DFT results

Within r²SCAN+rVV10, the reaction Ge-H* + Ta(NMe2)5 → Ge-NMe2* + TaH(NMe2)4 (ligand's swap with surface hydrogen) on Ge(100)-(2×1)-H with singly H-terminated dimer atoms (1.28 nm² supercell) (remark: the saddle covers only part of the step) is found to have a zero-point correction to E_a from the adsorbed state of 0.01 eV and a ZPE(TS) − ZPE(separated reactants) of 0.02 eV.